Simulation summary

[r2SCAN meta-GGA] La4ON3 [#221]: average partial charge on lanthanum by Bader partitioning = 1.74 e, average partial charge on oxygen by Bader partitioning = -1.46 e, average partial charge on nitrogen by Bader partitioning = -1.84 e
[r2SCAN meta-GGA] MnFe14Ga [#65]: average partial charge on manganese by Bader partitioning = 0.27 e, average partial charge on iron by Bader partitioning = -0.01 e, average partial charge on gallium by Bader partitioning = -0.14 e
[r2SCAN meta-GGA] Hf4Zr2In3C3 [#15]: average partial charge on hafnium by Bader partitioning = 1.62 e, average partial charge on zirconium by Bader partitioning = 1.60 e, average partial charge on indium by Bader partitioning = -0.94 e, average partial charge on carbon by Bader partitioning = -2.29 e
[r2SCAN meta-GGA] Pt12In3Ga [#123]: average partial charge on platinum by Bader partitioning = -0.37 e, average partial charge on indium by Bader partitioning = 1.15 e, average partial charge on gallium by Bader partitioning = 1.00 e
[r2SCAN meta-GGA] La2PtGa3 [#69]: average partial charge on lanthanum by Bader partitioning = 1.55 e, average partial charge on platinum by Bader partitioning = -1.49 e, average partial charge on gallium by Bader partitioning = -0.54 e
[r2SCAN meta-GGA] Sr2Zn2In [Cmmm]: average partial charge on strontium by Bader partitioning = 1.30 e, average partial charge on zinc by Bader partitioning = -0.71 e, average partial charge on indium by Bader partitioning = -1.19 e
[r2SCAN meta-GGA] Ca2Ir2Sn [C2/c]: average partial charge on calcium by Bader partitioning = 1.38 e, average partial charge on iridium by Bader partitioning = -1.43 e, average partial charge on tin by Bader partitioning = 0.09 e
[r2SCAN+U+rVV10] Ag3CrCl8 [#21]: average partial charge on silver by Bader partitioning = 0.79 e, average partial charge on chromium by Bader partitioning = 1.67 e, average partial charge on chlorine by Bader partitioning = -0.50 e
[r2SCAN meta-GGA] Ti3Ga [#59]: average partial charge on titanium by Bader partitioning = 0.55 e, average partial charge on gallium by Bader partitioning = -1.65 e
[r2SCAN+rVV10] CsYZnTe2Se [#63]: average partial charge on cesium by Bader partitioning = 0.79 e, average partial charge on yttrium by Bader partitioning = 1.90 e, average partial charge on zinc by Bader partitioning = 0.62 e, average partial charge on tellurium by Bader partitioning = -1.08 e, average partial charge on selenium by Bader partitioning = -1.15 e
[r2SCAN meta-GGA] NaBa2OsO6 [Fm-3m]: average partial charge on sodium by Bader partitioning = 0.87 e, average partial charge on barium by Bader partitioning = 1.62 e, average partial charge on osmium by Bader partitioning = 2.74 e, average partial charge on oxygen by Bader partitioning = -1.14 e
[r2SCAN+rVV10] C5H6OS2 [#14]: average partial charge on carbon by Bader partitioning = 0.11 e, average partial charge on hydrogen by Bader partitioning = 0.05 e, average partial charge on oxygen by Bader partitioning = -1.20 e, average partial charge on sulfur by Bader partitioning = 0.18 e
[r2SCAN meta-GGA] MnFe6Co5 [#65]: average partial charge on manganese by Bader partitioning = 0.22 e, average partial charge on iron by Bader partitioning = 0.19 e, average partial charge on cobalt by Bader partitioning = -0.27 e
[r2SCAN meta-GGA] Hf6CN5 [#12]: average partial charge on hafnium by Bader partitioning = 2.04 e, average partial charge on carbon by Bader partitioning = -2.32 e, average partial charge on nitrogen by Bader partitioning = -1.99 e
[r2SCAN meta-GGA] Mn5Si [#38]: average partial charge on manganese by Bader partitioning = 0.16 e, average partial charge on silicon by Bader partitioning = -0.81 e
[r2SCAN meta-GGA] NbPt4Zn3 [#123]: average partial charge on niobium by Bader partitioning = 1.23 e, average partial charge on platinum by Bader partitioning = -0.79 e, average partial charge on zinc by Bader partitioning = 0.64 e
[r2SCAN+rVV10] CaHPO3·H2O [#14]: average partial charge on calcium by Bader partitioning = 1.67 e, average partial charge on hydrogen by Bader partitioning = 0.22 e, average partial charge on phosphorus by Bader partitioning = 3.67 e, average partial charge on oxygen by Bader partitioning = -1.50 e
[r2SCAN meta-GGA] Sc3Ni8Rh [#160]: average partial charge on scandium by Bader partitioning = 1.56 e, average partial charge on nickel by Bader partitioning = -0.50 e, average partial charge on rhodium by Bader partitioning = -0.66 e
[r2SCAN meta-GGA] CdSb-type zinc monoarsenide: average partial charge on zinc by Bader partitioning = 0.56 e, average partial charge on arsenic by Bader partitioning = -0.56 e
[r2SCAN meta-GGA] Na2PbMgF6 [#146]: average partial charge on sodium by Bader partitioning = 0.90 e, average partial charge on lead by Bader partitioning = 1.59 e, average partial charge on magnesium by Bader partitioning = 1.79 e, average partial charge on fluorine by Bader partitioning = -0.86 e
[r2SCAN meta-GGA] Pr2MoB2O9 [#2]: average partial charge on praseodymium by Bader partitioning = 2.34 e, average partial charge on molybdenum by Bader partitioning = 2.74 e, average partial charge on boron by Bader partitioning = 2.42 e, average partial charge on oxygen by Bader partitioning = -1.36 e
[r2SCAN+rVV10] La3NbSb5 [P63/mcm]: average partial charge on lanthanum by Bader partitioning = 1.47 e, average partial charge on niobium by Bader partitioning = 0.94 e, average partial charge on antimony by Bader partitioning = -1.07 e
[r2SCAN meta-GGA] Ti6C4Sb [#63]: average partial charge on titanium by Bader partitioning = 1.53 e, average partial charge on carbon by Bader partitioning = -1.96 e, average partial charge on antimony by Bader partitioning = -1.38 e
[r2SCAN meta-GGA] BaGa2Sn2 [#139]: average partial charge on barium by Bader partitioning = 1.27 e, average partial charge on gallium by Bader partitioning = -0.24 e, average partial charge on tin by Bader partitioning = -0.39 e